Calculated properties

| Compound | Space group | Case | Theory | Remark | Result | measured |
|---|---|---|---|---|---|---|
| rutile GeO2 | P42/mnm | - | DFT (PBE) | doubtful: it includes the strain energy of another functional's geometry | energy of formation -1.6 eV per atom | formation enthalpy = -580 kJ/mol (α, tetragonal) |
| Hf3C2 | P63/mmc | - | r2SCAN meta-GGA | doubtful | mean distance to the nearest neighbour 2.236 Å; lattice constant c 16.31 Å | - |
| NaNiSe$_2$ | No. 15 | under biaxial strain of -2% in the (001) plane | DFT (PBEsol) | - | computed band gap 0.0 eV | - |
| GeSiO4 | I-4 | - | HSE06 hybrid DFT | - | computed smallest direct gap 6.565 eV | - |
| TiReSSe$_3$ | No. 156 | constrained to the NbReSSe$_3$ lattice | DFT-LDA | - | net moment 0.0 μB per atom | - |
| BaSrRu$_2$O$_6$ | No. 123 | +1% strain applied along the [110] axis | DFT (PBE) | - | lattice constant a 4.019 Å; lattice constant c 7.993 Å; density 6.729 g/cm³; mean distance to the nearest neighbour 2.159 Å; shortest distance from O to its first shell of neighbours 1.974 Å; longest distance from O to its first shell of neighbours 2.022 Å | - |
| BiAlO$_3$ | No. 140 | - | DFT-LDA | - | hole mass (harmonic mean over directions) 1.440 m_e | - |
| SrCdHf2O6 | Fm-3m | - | DFT (PBE) | doubtful: it includes the strain energy of another functional's geometry | energy of formation -2.7 eV per atom | - |
| hexagonal-diamond Ge | No. 194 | -0.5% strain applied along the [11$\bar{2}$0] axis | Tersoff (force field) | - | lowest optical phonon at the zone centre (negative if imaginary) 111.2 cm⁻¹ | - |
| BiSbTe$_4$ | No. 31 | - | optB86b-vdW | doubtful: it includes the strain energy of another functional's geometry | energy of formation 0.0 eV per atom | - |
| NbMoN2 | Pmm2 | -3.6% biaxial strain in the (001) plane | DFT (PBEsol) | - | lattice constant a 2.731 Å; lattice constant b 2.782 Å; lattice constant c 5.119 Å; density 9.261 g/cm³; mean distance to the nearest neighbour 2.135 Å; shortest distance from N to its first shell of neighbours 2.128 Å | - |
| CdPbSSe | R3m | +2% biaxial strain in the (10-10) plane, other dimensions held | DFT (PBEsol) | doubtful | energy relative to the unstrained cell 7.588 meV/atom | - |